DFT results

We ran r2SCAN+rVV10 on (Zn, Zr) co-doped layered hexagonal AlN with 16.7% Zn and 16.7% Zr on the cation sites, layers held flat (clamped to the wurtzite phase's (0001) plane at +2% biaxial strain, one quasi-random Al32Zn8Zr8N48 cell) and found that its cell volume normalised by the number of cation sites is 21.14 Å3, its c/a is 1.377 and its average in-plane stress (positive = tensile, negative = compressive) is -13.0 GPa.

When gallium-doped rocksalt Zn0.67Mg0.33O, dopant site fraction 8.33%, compensating cation-vacancy site fraction 4.17% (stress-free, one quasi-random Zn26Mg16Ga4O48 cell) is calculated with r2SCAN+rVV10, the cell volume normalised by the number of cation sites is 18.84 Å3.